Q: What does DFT-PBEsol give for tetragonal LaNi₃Si in P4mm?
A: The frequency of the lowest Γ-point optical mode (negative values denote imaginary frequencies) is 93.47 cm⁻¹.

Task: estimate the DFT-PBEsol result for cubic RbBaHgBi in F4̄3m.
Answer: frequency of the lowest Γ-point optical mode (negative values denote imaginary frequencies) 36.03 cm⁻¹ and birefringence (n_e − n_o) 0.000

Task: estimate the DFT (LDA) result for cubic SrCaAuSb in F4̄3m.
Answer: frequency of the lowest Γ-point optical mode (negative values denote imaginary frequencies) 44.17 cm⁻¹

Task: estimate the DFT-PBEsol result for Y4C2SbAs in P-6m2.
Answer: frequency of the lowest Γ-point optical mode (negative values denote imaginary frequencies) 62.50 cm⁻¹

Task: estimate the DFT-PBEsol result for tetragonal CaNiAgSi₂ in I4̄m2.
Answer: frequency of the lowest Γ-point optical mode (negative values denote imaginary frequencies) 112.6 cm⁻¹

Task: estimate the hybrid DFT (HSE06) result for tetragonal Co₂RuSi₂ in I4/mmm (+2% biaxial (001) strain at constant perpendicular cell length).
Answer: frequency of the lowest Γ-point optical mode (negative values denote imaginary frequencies) -115.2 cm⁻¹

Task: estimate the DFT-PBEsol result for orthorhombic BaAl₂Se₄ in Cccm.
Answer: frequency of the lowest Γ-point optical mode (negative values denote imaginary frequencies) 32.07 cm⁻¹, average lattice thermal conductivity at 300 K 2.201 W/mK and κ_l,avg (300 K, no isotope scattering) 2.232 W/mK

Q: What does DFT-PBEsol give for orthorhombic AlBAsSb in Pmm2?
A: The frequency of the lowest Γ-point optical mode (negative values denote imaginary frequencies) is 66.31 cm⁻¹, the average lattice thermal conductivity at 300 K is 41.17 W/mK and the κ_l,avg (300 K, no isotope scattering) is 42.30 W/mK.